Simulation summary

According to r2SCAN+D3(BJ), GePTe3 [R-3] (remark: doubtful: it relaxed to a cell whose proportions differ from the given one's by over 8%) has a volume of 31.9 Å³ per atom.
According to PBEsol, InAl2NP2 [I-4m2] has a transverse speed of sound in a polycrystal of 3.385 km/s and an elastic Debye temperature of 432.9 K.
At the vdW-DF3-opt2 level, Ge2S2SeTe [P3m1] shows a density of states within about 0.2 eV of the Fermi level of 0.405 states/eV per atom.
At the r2SCAN+rVV10 level, W₂TiSiC₄ [No. 156] (-1% isotropic strain within the (0001) plane) shows a density of states within about 0.2 eV of the Fermi level of 0.455 states/eV per atom.